Computed values

When CaCuGa4 (Cmcm) is calculated with revTPSS, the formation energy is -0.36 eV/atom. When FeCuNa2O4 (P2/m) is calculated with r2SCAN+U, the formation energy is -1.46 eV/atom. We ran DFT-r2SCAN on Zn2YSbO6 (R3) and found that its formation energy is -2.12 eV/atom. We ran r2SCAN+rVV10 on nickel (Fm-3m) (non-spin-polarized) and found that its formation energy is 0.12 eV/atom. We ran rev-vdW-DF2 on AuSCl (P-1) and found that its formation energy is -0.23 eV/atom. We ran DFT-r2SCAN on lithium orthogermanate (Cmcm) and found that its formation energy is -2.15 eV/atom. When SnHgCu2Se3S (Cm) is calculated with r2SCAN+rVV10, the formation energy is -0.34 eV/atom. We ran DFT-r2SCAN on Bi3AsTe6 (R3m) and found that its formation energy is -0.18 eV/atom.